DFT results

amorphous Si34.4Sr6.1O28.6N30.9 by r²SCAN (remark: a learned potential made the glass) → static dielectric constant ε_0 8.19
amorphous Hf-Si-Ta-Zr-O (cation ratio Hf:Si:Ta:Zr = 52:27:11:10) by r2SCAN+rVV10 (remark: a learned potential made the glass) → mass per unit volume 6.939 g/cm3, E 113 GPa, average cation coordination number 5.67, average bond distance 2.004 Å, energy of formation from the elements -3.41 eV atom⁻¹
amorphous cobalt-boron-phosphorus (81 at.% Co, 9 at.% B and 10 at.% P) by r²SCAN (remark: a learned potential made the glass) → mass per unit volume 8.260 g/cm3, average coordination number 12.2, average bond distance 2.448 Å, energy of formation from the elements -0.0113 eV atom⁻¹
amorphous Ta52Ba19La17Ge12 oxide by r²SCAN (remark: a learned potential made the glass) → static dielectric constant ε_0 17.2
amorphous Al56B25Si19 oxide by r2SCAN+rVV10 (remark: a learned potential made the glass) → mass per unit volume 2.724 g/cm3, E 97.7 GPa, average cation coordination number 4.08, average bond distance 1.694 Å, energy of formation from the elements -2.97 eV atom⁻¹
amorphous Hf-Sr-Al-O (cation ratio Hf:Sr:Al = 58:30:12) by r2SCAN+rVV10 (remark: a learned potential made the glass) → mass per unit volume 7.199 g/cm3, E 108 GPa, average cation coordination number 6.09, average bond distance 2.229 Å, energy of formation from the elements -3.57 eV atom⁻¹
amorphous Sn-Ge-Si-Zn-O (cation ratio Sn:Ge:Si:Zn = 53:25:13:9) by r2SCAN+rVV10 (remark: a learned potential made the glass) → mass per unit volume 5.266 g/cm3, E 88.3 GPa, average cation coordination number 5.03, average bond distance 1.947 Å, energy of formation from the elements -1.85 eV atom⁻¹
amorphous Si-doped In2O3 (16 cation % Si) by r²SCAN (remark: a learned potential made the glass) → static dielectric constant ε_0 14.6
amorphous P/Ge-doped SiO2 (13 cation % P and 7 cation % Ge) by r2SCAN+rVV10 (remark: a learned potential made the glass) → mass per unit volume 2.323 g/cm3, E 61.0 GPa, average cation coordination number 4.02, average bond distance 1.620 Å, energy of formation from the elements -2.78 eV atom⁻¹
amorphous Sb27Ge22Sn15Te36 by r2SCAN with HSE06's shift (remark: a learned potential made the glass) → refractive index n at λ = 1550 nm 5.419
amorphous Hf60Ba40 oxide by r2SCAN with HSE06's shift (remark: a learned potential made the glass) → computed Tauc gap energy E_T 5.38 eV, refractive index n at λ = 633 nm 1.938
amorphous Si26.7La14.4O26.5N32.4 by r2SCAN with HSE06's shift (remark: a learned potential made the glass) → computed Tauc gap energy E_T 4.06 eV, refractive index n at λ = 633 nm 2.038
amorphous Si-Zr-Al-Ti-O (cation ratio Si:Zr:Al:Ti = 57:17:14:12) by r²SCAN (remark: a learned potential made the glass) → static dielectric constant ε_0 7.09
amorphous IZO (Zn:In = 75:25) by r2SCAN+rVV10 (remark: a learned potential made the glass) → mass per unit volume 5.979 g/cm3, E 98.7 GPa, average cation coordination number 4.45, average bond distance 2.035 Å, energy of formation from the elements -1.60 eV atom⁻¹
amorphous germanium-tellurium-selenium (8 at.% Ge, 60 at.% Te and 32 at.% Se) by r2SCAN+rVV10 (remark: a learned potential made the glass) → mass per unit volume 5.206 g/cm3, E 17.4 GPa, average coordination number 2.30, average bond distance 2.644 Å, energy of formation from the elements 0.0430 eV atom⁻¹
amorphous nickel-silicon-phosphorus (55 at.% Ni, 22 at.% Si and 23 at.% P) by r²SCAN (remark: a learned potential made the glass) → mass per unit volume 6.229 g/cm3, average coordination number 9.48, average bond distance 2.435 Å, energy of formation from the elements -0.340 eV atom⁻¹